crystal, system, theory, remark, result
bond cleavage in Br₂* to give 2 Br* at the tetragonal WSi₂(112) surface terminated by Si atoms, -, harmonic transition-state theory on RPBE//rev-vdW-DF2, "no saddle, as the path falls straight to the products; a reactant or product has no intact minimum", "log10(k_rev/s⁻¹) at 300 °C, per site at unit coverages -11.0"
reaction Rh(EtCp)(cod)* + O* → Rh(cod)* + cyclo[C(CH2CH3)CH(O)CHCHCH]* on Rh(100), "cod: 1,5-cyclooctadiene", harmonic transition-state theory on optB88-vdW//rev-vdW-DF2, "the same calculation in rev-vdW-DF2 missed its lab check on barriers; only an estimate, as no saddle converged", "log10(k_rev/s⁻¹) at 300 °C, per site at unit coverages -8.0"
reaction Ru(Cp)* + O* → Ru(cyclo[CCHCHCHCH])* + OH* on Ru(10-11), -, harmonic transition-state theory on r2SCAN+rVV10//rev-vdW-DF2, "the same calculation in rev-vdW-DF2 missed its lab check on barriers; an adsorbate's ring lies on the surface, and has nearly left its metal", "log10(k_rev/s⁻¹) at 300 °C, per site at unit coverages 2.8"
CO₂* → CO* + O* step on an Mo(321) surface pre-dosed with 9.0 CO per nm², simulation cell of 1.11 nm² in the surface plane, harmonic transition-state theory on RPBE//rev-vdW-DF2, "the surface itself rearranges; the layer rearranges into a lower form than its reference; the layer rearranges into a higher form than its reference, and a lower one may exist; the layer has a lower arrangement that the search missed; the barrier may be far too high, as the path may not begin at the reactant's lowest pose; the search may have missed a lower arrangement of the layer", "log10(k_rev/s⁻¹) at 300 °C, per site at unit coverages 8.7"
the reaction Al(acac)(CH3)2* → Al(CH3)2* + acac* on Co(0001), acac: acetylacetonate, harmonic transition-state theory on RPBE//rev-vdW-DF2, "a lower path, on which other bonds change too, may exist; only an estimate, as no saddle converged; further bonds break past the saddle", "log10(k_rev/s⁻¹) at 300 °C, per site at unit coverages 2.7; log10 of the reactive sticking probability at 300 °C -32.5"
reaction Si2H6* → 2 SiH3* on Co/Si-terminated CoSi(100) precovered with 13.7 Si per nm², simulation cell of 1.17 nm² in the surface plane, harmonic transition-state theory on RPBE//rev-vdW-DF2, -, "log10(k_rev/s⁻¹) at 300 °C, per site at unit coverages -11.7; log10 of the reactive sticking probability at 300 °C -15.9"
elementary step SiBrI₃* → SiI₃* + Br* over the silicon-terminated (021) facet of C49-phase TiSi₂ (axis convention a < c < b), -, harmonic transition-state theory on rev-vdW-DF2, "this method missed its lab check on barriers; the surface itself rearranges; an adsorbate has partly split; a lower path, on which other bonds change too, may exist; further bonds break past the saddle", "log10(k_rev/s⁻¹) at 300 °C, per site at unit coverages -6.8"
reaction Ni(tmeda)(C2H5)Cl* → Ni(tmeda)(C2H4)Cl* + H* on Al-terminated NiAl(100), tmeda: tetramethylethylenediamine, harmonic transition-state theory on RPBE//rev-vdW-DF2, "a bond is so stretched that an adsorbate may be little more than its pieces; the path may rise further; only an estimate, as no saddle converged", "log10(k_rev/s⁻¹) at 300 °C, per site at unit coverages 5.2"